Calculated properties

| formula | symmetry | method | remark | formation energy referenced to the P3m1 phases of BaInSnH and BaAlSnH [meV atom⁻¹] |
|---|---|---|---|---|
| Ba4Al3InSn4H4 | P3m1 | vdW-DF-C09 | doubtful: it includes the strain energy of another functional's geometry | 1.245 |